Computed values

rev-vdW-DF2 predicts that the band of the antisymmetric Si-O stretch of O bonded to two Si (the lower in wavenumber of 2 such; one mode per cell) at the reacting site after the step O-H* + O-SiCl3* → (O)2SiCl2* + HCl (earlier: SiCl4 binds at O-H and loses Cl as HCl) on a-SiO2 surface at a coverage of 4.1 OH/nm² (1.5 nm² per periodic cell) (remark: such values missed their lab check in r2SCAN+rVV10; one small patch, and a learned potential made the glass; the product may have lower forms) has a harmonic frequency ω of 938 cm⁻¹.
rev-vdW-DF2 predicts that the band of the antisymmetric Si-H stretch of SiH2 bonded to C and Si (one mode per cell) at the reacting site before the step SiH2CH3* → SiH* + CH4(g) (at two bonded surface atoms (Si-SiH2CH3 and Si-H)) on otherwise H-terminated Si(110) (1.3 nm² per periodic cell) has a harmonic frequency ω of 2139 cm⁻¹.
r²SCAN+rVV10 gives the band of the bend of OH bonded to two Hf (the highest in wavenumber of 3 such; one mode per cell) at the reacting site after the step O-H* + MoO2Cl2 → O-MoO2Cl* + HCl on HfO2(-111) (monoclinic, hydroxylated, terminal OH 2.3/nm², bridging OH 2.3/nm²) (1.3 nm² per periodic cell) (remark: such values missed their lab check in r2SCAN+rVV10; the product may have lower forms) a harmonic frequency ω of 1027 cm⁻¹ and a harmonic vibrational frequency upon H-to-D isotopic substitution of 746 cm⁻¹.
PBEsol at r²SCAN's lattice predicts that a C(Si)-B(Si) pair in beta-Si3N4 (charge +1, Cs symmetry, local vibrational mode: the 2nd highest of 4 found about its light atoms) (remark: further local modes may be missing) has a harmonic frequency ω of 1232 cm⁻¹.
r²SCAN+rVV10 gives a gain peak (mostly the antisymmetric stretch of H bonded to two Ga) in the infrared difference spectrum (after less before, reacting groups only, field normal to the surface, 20 cm-1 line width) of the step H2O(g) → OH* + H* (at an adatom and the nearest rest atom (bare Ga and bare Ga)) on clean GaN(0001)-2×2 with Ga adatoms (1.0 nm² per periodic cell) (remark: the product may have lower forms) a harmonic frequency ω of 1372 cm⁻¹.
PBEsol gives the band of the rock of CH3 bonded to C (mixed with the C-C stretch of CH3 bonded to C; the lower in wavenumber of 2 such; one mode per cell) at the reacting site after the step EtSH → SEt* + H* (EtSH dissociates at a bond to H) on Mo(110) (clean) (1.1 nm² per periodic cell) (remark: such values missed their lab check in r2SCAN+rVV10; the product may have lower forms) a harmonic frequency ω of 936 cm⁻¹.
r²SCAN+rVV10 gives the band of the C-C stretch of CH bonded to two C and Hf (mixed with the bend of CH bonded to two C and Hf; the 2nd highest in wavenumber of 4 such; 2 modes per cell) at the reacting site after the step O-H* + Hf(MeCp)2Me(OMe) → O-Hf(MeCp)2(OMe)* + CH4 on hydroxyl-terminated α-Al2O3(0001) (15.3 μ-OH/nm²) (1.4 nm² per periodic cell) (remark: such values missed their lab check in r2SCAN+rVV10; the product may have lower forms) an intensity-weighted average harmonic wavenumber of 1406 cm⁻¹ and a harmonic vibrational frequency upon H-to-D isotopic substitution of 1373 cm⁻¹.
r²SCAN+rVV10 gives a loss peak (mostly the antisymmetric deformation of CH3 bonded to Ru and Si) in the infrared difference spectrum (after less before, reacting groups only, field normal to the surface, 20 cm-1 line width) of the step Cl* + SiMe3* → SiMe3Cl (earlier: SiMe3Cl dissociates at its bond to Cl) on Ru(0001) (clean) (1.0 nm² per periodic cell) (remark: such values missed their lab check in r2SCAN+rVV10; the product may have lower forms) a harmonic frequency ω of 1314 cm⁻¹.
PBEsol at r²SCAN's lattice gives an O(i)-B(C) pair in 4H-SiC (4H polytype, charge +1, Cs symmetry, local vibrational mode: the 2nd highest of 4, an asymmetric Si-B-Si stretch) a harmonic frequency ω of 990 cm⁻¹.